* rhombohedral MgCdZn5Te7 (No. 160): DFT-PBEsol lowest optical phonon frequency at Γ (imaginary shown as negative) 18.42 1/cm
* Rb2LiAlF6 (P-3m1), -2% biaxial strain in the (11-20) plane: DFT-r2SCAN lowest optical phonon frequency at Γ (imaginary shown as negative) 61.71 1/cm
* hexagonal Zr3Ag2AuAl3 (No. 189): DFT-r2SCAN ρ_calc 7.594 g/cm^3, mean nearest-neighbour (NN) spacing 2.761 angstrom, lattice parameter a 7.500 angstrom, c lattice constant 3.444 angstrom, average Ag-site bond length (9 nearest neighbors) 2.854 angstrom
* tetragonal AgCd2InS4 (No. 121): r2SCAN+D3(BJ)-ATM (remark: doubtful) static k value 9.2
* rhombohedral La2SeF2Cl2 (No. 166), -1.2% [1-100] uniaxial strain: DFT (LDA) E_strained − E_unstrained 1.093 meV/atom, applied uniaxial stress (σ > 0 for tension) -1.381 GPa
* tetragonal Pt4Ni6LiAu (No. 139): DFT-PBEsol D(E) averaged from about 0.4 eV below to about 0.4 eV above E_F 1.339 states/eV per atom, spin polarisation near the Fermi level -35.20 %, arithmetic mean of the Voigt and Reuss shear moduli 92.86 GPa, E_VRH 242.1 GPa, C11 310.1 GPa, C12 167.2 GPa
* CuBr3 (C2/m): r2SCAN+rVV10 calculated electronic band gap 0.00 eV
* tetragonal CaAgPO4 (No. 82): AM05 directionally averaged hole effective mass (harmonic mean) 4.694 mₑ